{"compound": "Ge6Te5S", "system": "two-dimensional structure", "method": "LDA", "alloy formation energy referenced to the corresponding GeTe and GeS sheets [meV per atom]": 15.68}